CaAl2P2 (space group P6_3/mmc) | a model fitted to full electron-phonon transport (PBEsol, on bands fitted to HSE06's) | maximum p-type power factor (direction-averaged, from a model fitted to full matrix elements) 8.3 μW/(cm K²) | n-type PF_max (averaged over directions, model fitted to full electron-phonon matrix elements) 23 μW/(cm K²)